Simulation summary

rhombohedral lanthanum chromium borate (space group R32) was studied in r2SCAN+U, where its K/μ equals 2.62, its speed of longitudinal sound waves equals 7.97 km/s, its transverse sound velocity equals 4.01 km/s, its Debye-averaged speed of sound equals 4.50 km/s, its Debye temperature equals 621 K and its lower limit of lattice thermal conductivity equals 1.9 W/(m·K).